Calculated properties

## Sc2Se2Te in Immm, ε_biax = +1% in the (001) plane, all other strains zero
DFT (PBEsol) results
electron effective mass m*: 0.45 m₀

## RbKZnS in F-43m
AM05 results
wavenumber of the lowest-lying optical phonon at the Brillouin zone centre (negative if imaginary): 51.02 cm-1

## In2CuVS4 in Amm2
r2SCAN meta-GGA results
density of states within about 0.2 eV of the Fermi energy: 0.087 states/eV per atom
spin polarization near EF: 65.40 %
largest on-site spin moment: 1.865 μ_B

## La2FeAlO6 in P4/mmm
LAK results
largest on-site spin moment: 4.164 μ_B

## GdCoIn5 in P4/mmm
DFT (PBEsol) results
density of states within about 0.2 eV of the Fermi energy: 0.439 states/eV per atom
spin polarization near EF: -26.29 %
isotropic shear modulus μ (Hill approximation): 42.22 GPa
E_VRH: 107.1 GPa
elastic stiffness c11: 137.1 GPa
elastic stiffness c12: 43.42 GPa

## HfTiVSe6 in Cm, +3% uniaxial deformation along [010]
rev-vdW-DF2 results
density of states within about 0.2 eV of the Fermi energy: 0.583 states/eV per atom
spin polarization near EF: 73.87 %
largest on-site spin moment: 1.179 μ_B
energy relative to the unstrained structure: 5.612 meV per atom
uniaxial stress σ (positive in tension): 2.623 GPa

## Ti5Cu3Ga2 in P3m1
DFT (PBEsol) results
enthalpy of formation: -0.04 eV per atom

## Ru9Al in P-6m2, biaxially strained by -1% in the (11-20) plane
GFN1-xTB (tight binding) results
energy relative to the unstrained structure: 3.279 meV per atom
mean biaxial stress (tension positive): -4.314 GPa